DFT results

Task: estimate the DD-PBE0 on HSE06 geometries result for Ir on Hf's site in monoclinic HfO2 in P21/c (charge 0, spin 1/2, about C1 symmetry, nucleus: O with 1 Ir at 2.09 Å and 3 Hf at 2.17 to 2.29 Å, 2.09 Å from the atom with the most spin).
Answer: isotropic ¹⁷O hyperfine coupling a -12.2 MHz, axial ¹⁷O hyperfine coupling b (A∥ = a + 2b) -7.16 MHz, quadrupole coupling eQVzz/h of ¹⁷O -4.17 MHz and net spin on the atom (in its Voronoi cell) 0.040 electrons

Q: What does r²SCAN on HSE06 geometries give for Ge on Al's site next to N on O's site in alpha-Al2O3 in R-3c (charge -1, spin 1/2, about C1 symmetry, nucleus: O with 3 Al at 1.79 to 1.91 Å, 2.39 Å from the atom with the most spin) (remark: this charge is never the stable one; in a test radical the isotropic part was over 25% off the all-electron value)?
A: The isotropic ¹⁷O hyperfine coupling a is -88.2 MHz and the axial ¹⁷O hyperfine coupling b (A∥ = a + 2b) is -14.5 MHz.